| Crystal | Symmetry | System | Method | Lattice constant a [Å] | Lattice constant b [Å] | Lattice constant c [Å] | Density [g/cm³] | Mean distance to the nearest neighbour [Å] | Shortest distance from N to its first shell of neighbours [Å] |
|---|---|---|---|---|---|---|---|---|---|
| HfSnGeSi3N8 | Pm | under 6 GPa pressure | GGA-PBE | 7.844 | 3.081 | 7.907 | 5.450 | 1.793 | 1.690 |